Simulation summary

[DFT (r2SCAN)] amorphous 4:2:3 indium-gallium-zinc oxide, In atom (bonded to 6 O; 3.85 Å from the defect) at interstitial H (charge -1; as a hydroxyl; nearest metals Zn at 2.4 Å, In at 2.6 Å, In at 2.6 Å, In at 3.0 Å and In at 3.0 Å) (remark: such values missed their lab check, which had only other elements; a learned potential made the glass; it may ionize in a larger cell; metals trap two of the electrons, and in HSE06 such forms are almost never as stable as charge +1; includes a lasting rearrangement of the glass): quadrupole coupling C_Q of ¹¹⁵In = -226 MHz, field-gradient asymmetry η = 0.65
[r2SCAN+rVV10] amorphous ZrO2, one He atom, at one cell's bottleneck, in a ring of 4 Zr and 4 O atoms, centred 1.62 Å from the nearest atom of the undisturbed glass, closest contact He to O 1.90 Å (remark: a learned potential made the glass): length of the hop over the barrier = 5.0 Å, largest net move of an atom of the glass in the hop over the barrier = 0.2 Å, barrier of that single hop from its shallower side (at coarser settings) = 0.91 eV, barrier of that single hop from its deeper side (at coarser settings) = 1.39 eV
[DFT (r2SCAN)] IrO2 (iridium oxide) in P4_2/mnm, fluorine trapped by the iridium vacancy, F next to 2 Ir and 1 O, host O displaced off the lattice sites: vibrational energy ħω of F in the fixed host (lowest of three modes) = 26 meV, vibrational energy ħω of F in the fixed host (middle of three modes) = 53 meV, vibrational energy ħω of F in the fixed host (highest of three modes) = 57 meV
[binary-encounter-Bethe (BEB) theory on Hartree-Fock orbitals with an ωB97M-V threshold] gaseous GaCp, name: (cyclopentadienyl)gallium (remark: not checked against measurements): peak total electron-impact ionization cross section = 14.1 Å², electron energy at the peak of the ionization cross section = 70 eV
[PBE0-D3(BJ)//ωB97X-D3(BJ)] gas-phase dissociative ionization e⁻ + SiMe3(Me-amd) → SiMe3⁺ + Me-amd + 2 e⁻, Me-amd: N,N'-dimethylacetamidinato (remark: not checked against measurements): thermochemical threshold energy at 0 K = 10.12 eV
[scalar-relativistic PBE0] manganese–niobium neutral-atom pair in isolation, lowest electronic state found, spin-unrestricted (remark: unlike r2SCAN's): net number of unpaired spins (0.4 Å apart) = 0.00
[hybrid DFT (HSE06)] zinc-blende Si0.5Ge0.5, silicon-site tantalum, an ordered alloy, in its lowest form at each charge (remark: not checked against measurements): change in formation energy at a hydrostatic volume change of -1.5% (charge 0) = 89 meV, change in formation energy at a hydrostatic volume change of +1.5% (charge 0) = -87 meV, change in formation energy at -2% biaxial strain in the (001) plane in the most favourable orientation (charge 0) = 58 meV, change in formation energy at +2% biaxial strain in the (001) plane in the most favourable orientation (charge 0) = -218 meV, change in formation energy at -1% strain under uniaxial stress along [110] in the most favourable orientation (charge 0) = 14 meV, change in formation energy at +1% strain under uniaxial stress along [110] in the most favourable orientation (charge 0) = -49 meV
[DFT (r2SCAN)] C in Fd-3m, interstitial C next to interstitial H, charge -1, Cs symmetry, atom: the defect's H, with 1 C as neighbours: single-atom (Einstein) wavenumber (stiffest axis, with all other atoms held) = 3685 cm-1, single-atom (Einstein) wavenumber (middle axis, with all other atoms held) = 1756 cm-1, single-atom (Einstein) wavenumber (softest axis, with all other atoms held) = 1679 cm-1
[LAK on r2SCAN geometries] amorphous 1:1:4 indium-gallium-zinc oxide, O atom (bonded to 1 In, 1 Ga and 1 Zn; 2.87 Å from the defect) at interstitial H (charge -1; as a hydroxyl; nearest metals Zn at 2.2 Å, Zn at 2.3 Å, In at 2.5 Å, Zn at 2.7 Å and Zn at 2.9 Å) (remark: such values missed their lab check; a learned potential made the glass; metals trap two of the electrons, and in HSE06 such forms are almost never as stable as charge +1; includes a lasting rearrangement of the glass): quadrupole coupling C_Q of ¹⁷O = 4.33 MHz
[harmonic transition-state theory on r2SCAN+rVV10//rev-vdW-DF2] surface reaction Ta(CH3)3Cl2(a) → Ta(CH2)(CH3)2Cl2(a) + H(a) on the N termination of ε-TaN(10-11) (remark: the same calculation in rev-vdW-DF2 missed its lab check on barriers; it probably has a faster way to split): log10 of the forward rate constant in s⁻¹ (200 °C) = 9.8, log10 of the forward rate constant in s⁻¹ (300 °C) = 10.4, log10 of the forward rate constant in s⁻¹ (400 °C) = 10.8, log10 of the backward rate constant in s⁻¹ (300 °C, per site at unit coverages) = -3.0, log10 of the reaction probability per collision from the gas (300 °C) = 0.0
[PBEsol on r2SCAN+rVV10 geometries] Lu_Ga at the 180° domain wall parallel to (10-10) in hexagonal wurtzite GaN, the zigzag inversion boundary IDB*, charge 0, one defect per 99 Å² of wall (remark: not checked against measurements): binding energy to the wall (positive if they attract) = 0.091 eV, size of its energy difference between the two domains = 0.000 eV
[transition-state theory on r2SCAN+rVV10] bare Mo(110), methoxytrimethylsilane adsorbed, 1.12 nm² cell, gas at 10 Pa: log10 of the equilibrium fractional coverage by the intact molecule, ignoring reactions (250 °C) = -4.1
[DFT (r2SCAN)] amorphous InGaZnO4, O atom (bonded to 1 In and 3 Zn; 3.07 Å from the defect) at an O vacancy holding one H (charge +1; as H on metal; the missing O was bonded to 1 In, 1 Ga and 2 Zn; nearest metals Zn at 2.1 Å, Ga at 2.1 Å, In at 2.1 Å, Zn at 2.3 Å and Zn at 3.3 Å) (remark: not checked against measurements; a learned potential made the glass; without the cell's charged background, about 0.2 eV higher per unit of positive charge; with the core hole its sign may differ): initial-state O 1s binding-energy shift (relative to its element's mean in the defect-free film) = -0.06 eV, initial-state O 1s binding-energy shift (relative to the same atom without the defect) = 0.03 eV
[ωB97X-D3(BJ)] gaseous TiCp2Me2⁻, doublet, anion of: bis(cyclopentadienyl)dimethyltitanium: Hirshfeld charge on the Ti atom = 0.26 e, least positive Hirshfeld charge on one cyclopentadienyl ligand = -0.30 e, most positive Hirshfeld charge on one cyclopentadienyl ligand = -0.29 e, Hirshfeld charge on each methyl ligand = -0.34 e, Hirshfeld spin population on the Ti atom = 0.84, Hirshfeld spin population on each cyclopentadienyl ligand = 0.06
[r2SCAN+rVV10] tetragonal Hf0.5Zr0.5O2 (P42/nmc), clamped to the polar phase's (111) plane at -3% biaxial strain, in its own lowest orientation, one quasi-random Hf16Zr16O64 cell (remark: the tetragonal cell is distorted, and is tetragonal only on average): effective coordination number of Hf = 6.1, mean bond length of Hf = 2.114 Å, effective coordination number of Zr = 6.1, mean bond length of Zr = 2.124 Å, effective coordination number of O = 3.1, mean bond length of O = 2.122 Å
[DFT (r2SCAN)] Be-doped polar orthorhombic Hf0.5Zr0.5O2 (Pca2₁) with Be on 3.12% of cation sites and charge-compensating vacancies on 1.56% of O sites, (001) film at -2% biaxial strain, one quasi-random Zr16Hf15BeO63 cell, single domain, axis 1 the long one and 3 along the polarization as counted from fluorite (remark: not checked against measurements; functionals disagree widely): piezoelectric constant d33,f of a clamped film (along its normal) = -1.78 pm/V